## PtSbI in P21/m
r2SCAN+rVV10 results
magnetic moment: 0.0 μB per atom

## β-gallium oxide hydroxide
HSE06 results
magnetic moment: 0.0 μB per atom

## Ti19Ge4N16 in R-3m
r²SCAN results
magnetic moment: 0.0 μB per atom

## Zn6Ga10Ge9N26 in P3
r²SCAN results
magnetic moment: 0.0 μB per atom

## Ba24PbTh7S56 in Amm2
r2SCAN+rVV10 results
magnetic moment: 0.0 μB per atom

## ZnBeS2 in F-43m
r²SCAN results
magnetic moment: 0.0 μB per atom

## Ge3Ru2O10 in Cmmm
r²SCAN results
magnetic moment: 0.0 μB per atom

## K4SnSe4 in Pnma
r²SCAN results
magnetic moment: 0.0 μB per atom